{"compound": "Sc2GaAlO6", "space_group": "Cm", "system": "+1.5% uniaxial strain along [100], other dimensions held", "method": "PBEsol", "electron effective mass [m_e]": 0.56}
{"compound": "tetragonal Ba2SrSn3O9", "space_group": "P4/mmm", "method": "r²SCAN", "electron effective mass [m_e]": 0.21}
{"compound": "InLi7O4", "space_group": "C2/m", "method": "PBE", "electron effective mass [m_e]": 0.66}
{"compound": "YLuSi2O7", "space_group": "C2", "system": "+0.8% uniaxial strain along [001]", "method": "r²SCAN", "electron effective mass [m_e]": 0.51}
{"compound": "orthorhombic lanthanum orthotantalate", "system": "[100]–[010] shear strain: +3%", "method": "PBEsol", "electron effective mass [m_e]": 1.48}
{"compound": "hexagonal B2NP", "space_group": "P-6m2", "method": "r2SCAN+rVV10", "electron effective mass [m_e]": 0.27}
{"compound": "tetragonal sodium lanthanum titanate", "space_group": "P4/mmm", "method": "PBEsol", "remark": "doubtful", "electron effective mass [m_e]": 0.60}
{"compound": "rhombohedral ordered Sc0.5Ga0.5N", "space_group": "R-3m", "method": "optB88-vdW", "electron effective mass [m_e]": 0.53}